Task: estimate the PBEsol result for AlWFe$_{2}$ (Fm-3m, No. 225).
Answer: heat of formation -0.24 eV atom⁻¹

Q: What does r2SCAN give for Be$_{7}$HgTe$_{8}$ (P1, No. 1)?
A: The G-modulus is 36 GPa and the Young's modulus E is 90 GPa.

Q: What does r2SCAN give for an AlNi$_{2}$Si$_{3}$(01-11) slab (P-3m1, No. 164) (no spin)?
A: The E$_{surf}$ is 1.51 J/m2.

Task: estimate the r2SCAN result for a Ga$_{3}$Ni$_{2}$Li$_{2}$(0001) slab (R-3m, No. 166) (no spin).
Answer: workfunction 2.19 eV